Relaxed structures from a DFT study of a free-standing 1.22 nm thick (100) film of PtAl (P213); 10 atomic layers, both faces Al/Pt-terminated and cut 0.92 Å above the next Al/Pt layer, with 4.2 H atoms/nm² adsorbed in an ordered layer on the top face

They can include metastable forms, forms that only their symmetry keeps from distorting, and reference structures, such as a clean host or a free molecule. Many lattices were held, and may come from another functional.

A film (10 Al, 1 H and 10 Pt atoms), relaxed in PBEsol:
21
Lattice="4.8774 0 0 0 4.8774 0 0 0 25.7" pbc="T T F"
Al 0.796 1.773 7.567
Pt 1.686 4.154 7.613
Al 4.132 4.113 8.259
Pt 3.237 1.676 8.37
Pt 0.75 0.782 9.946
Al 1.719 3.2 9.918
Al 3.206 0.781 10.784
Pt 4.152 3.231 10.785
Al 0.767 1.711 12.339
Pt 1.705 4.141 12.326
Pt 3.204 1.708 13.21
Al 4.142 4.15 13.214
Pt 0.773 0.787 14.734
Al 1.735 3.226 14.776
Al 3.227 0.769 15.647
Pt 4.188 3.208 15.624
Pt 1.722 4.158 17.171
Al 0.834 1.696 17.265
Pt 3.285 1.685 18.072
Al 4.154 4.173 18.054
H 4.146 2.513 19.24

A film (10 Al, 1 H and 10 Pt atoms), relaxed in PBEsol:
21
Lattice="4.8774 0 0 0 4.8774 0 0 0 25.7" pbc="T T F"
Al 0.789 1.753 7.634
Pt 1.675 4.136 7.688
Al 4.123 4.093 8.318
Pt 3.23 1.657 8.437
Pt 0.741 0.757 10.023
Al 1.706 3.173 9.983
Al 3.195 0.754 10.843
Pt 4.139 3.206 10.85
Al 0.763 1.69 12.404
Pt 1.699 4.119 12.397
Pt 3.201 1.683 13.273
Al 4.138 4.129 13.262
Pt 0.776 0.747 14.816
Al 1.72 3.186 14.839
Al 3.196 0.728 15.674
Pt 4.174 3.198 15.658
Al 0.689 1.629 17.329
Pt 1.624 4.132 17.297
Pt 3.161 1.702 17.991
Al 4.086 4.218 18.033
H 1.892 2.944 18.569

A film (10 Al, 1 H and 10 Pt atoms), relaxed in PBEsol:
21
Lattice="4.8774 0 0 0 4.8774 0 0 0 25.7" pbc="T T F"
Al 0.732 1.789 7.615
Pt 1.62 4.173 7.664
Al 4.065 4.135 8.303
Pt 3.171 1.697 8.419
Pt 0.679 0.796 9.994
Al 1.65 3.213 9.966
Al 3.133 0.793 10.83
Pt 4.084 3.244 10.83
Al 0.682 1.72 12.391
Pt 1.622 4.157 12.372
Pt 3.115 1.721 13.262
Al 4.053 4.161 13.265
Pt 0.655 0.801 14.812
Al 1.613 3.238 14.806
Al 3.11 0.813 15.7
Pt 4.069 3.236 15.695
Pt 1.634 4.176 17.195
Al 0.774 1.743 17.372
Pt 3.247 1.896 18.098
Al 4.072 4.315 18.079
H 3.343 1.413 19.626

A film (10 Al, 1 H and 10 Pt atoms), relaxed in r2SCAN:
21
Lattice="4.8774 0 0 0 4.8774 0 0 0 25.7" pbc="T T F"
Al 0.724 1.779 7.604
Pt 1.605 4.156 7.628
Al 4.058 4.133 8.298
Pt 3.169 1.69 8.396
Al 1.651 3.221 9.947
Pt 0.689 0.806 9.987
Al 3.136 0.801 10.825
Pt 4.078 3.255 10.818
Al 0.683 1.722 12.387
Pt 1.617 4.154 12.371
Pt 3.12 1.719 13.258
Al 4.054 4.163 13.267
Pt 0.661 0.811 14.818
Al 1.613 3.246 14.813
Al 3.108 0.817 15.708
Pt 4.061 3.24 15.702
Pt 1.635 4.176 17.22
Al 0.775 1.745 17.377
Pt 3.257 1.883 18.131
Al 4.078 4.305 18.087
H 3.351 1.406 19.653

A film (10 Al, 1 H and 10 Pt atoms), relaxed in PBEsol:
21
Lattice="4.8774 0 0 0 4.8774 0 0 0 25.7" pbc="T T F"
Al 0.778 1.823 7.645
Pt 1.666 4.205 7.691
Al 4.112 4.164 8.334
Pt 3.217 1.728 8.446
Pt 0.726 0.833 10.022
Al 1.695 3.249 9.996
Al 3.179 0.831 10.862
Pt 4.126 3.284 10.86
Al 0.733 1.762 12.415
Pt 1.672 4.194 12.403
Pt 3.169 1.764 13.287
Al 4.105 4.205 13.292
Pt 0.73 0.847 14.813
Al 1.692 3.284 14.852
Al 3.182 0.831 15.728
Pt 4.143 3.27 15.706
Pt 1.669 4.224 17.247
Al 0.782 1.76 17.344
Al 4.099 4.238 18.139
Pt 3.23 1.753 18.153
H 4.045 2.607 19.339

A film (10 Al, 1 H and 10 Pt atoms), relaxed in r2SCAN:
21
Lattice="4.8774 0 0 0 4.8774 0 0 0 25.7" pbc="T T F"
Al 0.768 1.817 7.635
Pt 1.65 4.191 7.657
Al 4.102 4.166 8.331
Pt 3.213 1.724 8.426
Pt 0.734 0.844 10.015
Al 1.693 3.26 9.978
Pt 4.12 3.295 10.85
Al 3.18 0.84 10.857
Al 0.736 1.766 12.412
Pt 1.667 4.191 12.404
Pt 3.175 1.76 13.285
Al 4.104 4.205 13.295
Pt 0.735 0.852 14.819
Al 1.692 3.286 14.858
Al 3.18 0.83 15.742
Pt 4.136 3.272 15.712
Al 0.788 1.747 17.345
Pt 1.673 4.211 17.268
Pt 3.244 1.733 18.187
Al 4.108 4.224 18.155
H 4.051 2.638 19.345
